DFT results

We ran WC on a neutral Al interstitial in YSc2AlC (space group P4/mmm) (30-atom cell, from the pure elements) (remark: doubtful: it includes the strain energy of another functional's geometry) and found that its ΔEf is 0.85 eV.

When neutral V_Al (next to 4 Al, 9 Co and 1 Cu) in Co3CuAl2 (space group No. 99) (24 atoms per supercell, pure elements as reference) is calculated with PET-OMat-S (machine-learned potential), the ΔEf is 2.98 eV.

We ran MACE-MPA-0 (machine-learned potential) on a neutral Cd-on-Zn antisite (site 1 of 2) in CdZn5O6 (space group P31m) (36-atom cell, from the pure elements) and found that its ΔEf is 1.20 eV.

We ran PET-OMat-S (machine-learned potential) on a neutral Ag-on-Y antisite in Y2PtAg (space group P4/mmm) (32-atom cell, from the pure elements) and found that its ΔEf is 0.76 eV.

We ran DFT (PBEsol) on neutral Au_Ag in Au3Ag3Al2 (space group No. 189) (24 atoms per supercell, pure elements as reference) and found that its ΔEf is -0.02 eV.

When neutral Hf_V in Hf2VN3 (space group No. 164) (24 atoms per supercell, pure elements as reference) is calculated with MACE-MPA-0 (machine-learned potential), the ΔEf is -1.37 eV.

We ran DFT (PBEsol) on a neutral C vacancy in MoSiC2 (space group P-4m2) (32-atom cell, from the pure elements) and found that its ΔEf is 0.15 eV.

When neutral V_Sc in ScHfMo4 (space group No. 216) (24 atoms per supercell, pure elements as reference) is calculated with PET-MAD-S 1.6 (machine-learned potential), the ΔEf is 4.11 eV.

We ran DFT (PBEsol) on neutral V_Al (12-fold site) in TaNbCo3Al3 (space group No. 99) (32 atoms per supercell, pure elements as reference) and found that its ΔEf is 1.89 eV.

We ran r2SCAN+D3(BJ) on neutral V_S (site 2 of 4) in Sn3PtS4Se4 (space group No. 1) (24 atoms per supercell, pure elements as reference) and found that its ΔEf is 2.28 eV.

We ran BLYP on neutral Mg_Sn in Mg3Zn2Sn (space group No. 123) (54 atoms per supercell, pure elements as reference) (remark: doubtful: it includes the strain energy of another functional's geometry) and found that its ΔEf is -0.23 eV.

When neutral Sr_i in Sr3PtPd8 (space group No. 12) (36 atoms per supercell, pure elements as reference) is calculated with MACE-MPA-0 (machine-learned potential), the ΔEf is 2.01 eV.

When neutral P_In (next to 2 As and 2 P) in In3Ga3P4As2 (space group No. 25) (24 atoms per supercell, pure elements as reference) is calculated with DFT (r2SCAN), the ΔEf is 2.42 eV.

We ran hybrid DFT (HSE06) on neutral V_Ga (next to 5 Ga) in SrCuGa6 (space group No. 123) (32 atoms per supercell, pure elements as reference) (remark: doubtful: it includes the strain energy of another functional's geometry) and found that its ΔEf is 1.03 eV.

We ran hybrid DFT (HSE06) on neutral V_Sn (5-fold site) in Sr3Pd4Sn7 (space group No. 2) (28 atoms per supercell, pure elements as reference) (remark: doubtful: it includes the strain energy of another functional's geometry) and found that its ΔEf is 1.35 eV.

We ran SevenNet-0 (machine-learned potential) on neutral V_W (next to 8 W) in ordered W0.875Mo0.125 (space group No. 229) (32-atom supercell, W-rich conditions) and found that its ΔEf is 3.05 eV.

When a neutral Cr vacancy in ZrCrB (space group P4/nmm) (24-atom cell, from the pure elements) is calculated with DFT (LDA) (remark: doubtful: it includes the strain energy of another functional's geometry), the ΔEf is 3.17 eV.

We ran vdW-DF-cx on neutral P_As (next to 2 Al and 2 In) in In5AlP4As2 (space group No. 6) (24 atoms per supercell, pure elements as reference) (remark: doubtful: it includes the strain energy of another functional's geometry) and found that its ΔEf is -0.08 eV.

When a neutral Ga vacancy (next to 1 N) in Ga5AlN3P3 (space group Cm) (36-atom cell, from the pure elements) is calculated with r2SCAN+rVV10, the ΔEf is 3.57 eV.

When a neutral Ge interstitial in Ca5Ge3 (space group I4/mcm) (32-atom cell, Ge-rich) is calculated with DFT (r2SCAN), the ΔEf is 0.66 eV.

When neutral Li_i in RuTlTeO6 (space group No. 149) (27 atoms per supercell, pure elements as reference) is calculated with DFT (r2SCAN) (remark: doubtful: it includes the strain energy of another functional's geometry), the ΔEf is -2.87 eV.

We ran PET-MAD-S 1.6 (machine-learned potential) on neutral V_S in Pb7S6Se (space group No. 148) (28 atoms per supercell, pure elements as reference) and found that its ΔEf is 2.89 eV.

We ran r2SCAN+rVV10 on neutral O_i in Sc2Pt3Al (space group No. 166) (24 atoms per supercell, pure elements as reference) and found that its ΔEf is -3.18 eV.

When neutral Rh_Pd in RhPdCuAl (space group No. 216) (32 atoms per supercell, pure elements as reference) is calculated with hybrid DFT (HSE06) (remark: doubtful: it includes the strain energy of another functional's geometry), the ΔEf is 0.44 eV.

When neutral Al_Au (4-fold site) in Au4AlP10 (space group No. 160) (30 atoms per supercell, pure elements as reference) is calculated with DFT (PBEsol), the ΔEf is 0.11 eV.

When a neutral Se vacancy (site 2 of 2) in Sc5BiSe4 (space group Immm) (30-atom cell, from the pure elements) is calculated with SevenNet-0 (machine-learned potential), the ΔEf is 3.87 eV.

We ran rVV10 on a neutral Ta-on-Se antisite (next to 1 Sn and 2 Ta) in HfTa2SnSe8 (space group P2/m) (36-atom cell, from the pure elements) and found that its ΔEf is 2.11 eV.

When neutral H_i in NiSn2 (space group No. 225) (24-atom supercell, Sn-rich conditions) is calculated with DFT (r2SCAN), the ΔEf is 1.09 eV.

We ran hybrid DFT (HSE06) on neutral V_Sr in Sr2Pt4Ga3Bi (space group No. 21) (30 atoms per supercell, pure elements as reference) (remark: doubtful: it includes the strain energy of another functional's geometry) and found that its ΔEf is 3.66 eV.

We ran SevenNet-0 (machine-learned potential) on neutral V_Ba in Ba2Ag4SbAs3 (space group No. 115) (30 atoms per supercell, pure elements as reference) and found that its ΔEf is 3.18 eV.

We ran r2SCAN+SOC on neutral V_Hg in HgZnSTe (space group No. 24) (32 atoms per supercell, pure elements as reference) (remark: doubtful: it includes the strain energy of another functional's geometry) and found that its ΔEf is 1.45 eV.

When a neutral Ni vacancy in NiCu2 (space group P-3m1) (27-atom cell, Cu-rich) is calculated with DFT (PBEsol), the ΔEf is 1.76 eV.